At the r²SCAN+rVV10 level, the surface of amorphous HfO$_{2}$, initially clean, on which O atoms at an areal density of 2.5 nm⁻² have each been replaced with 2 Cl (cell area 1.20 nm²) (remark: a rebuilt layer, which a real surface needn't reach; one patch of a glass that a learned potential made) shows a mean Bader charge (added Cl bonded to 2 Hf) of -0.68 e and a mean Cl-Hf bond length (added Cl bonded to 2 Hf) of 2.586 Å.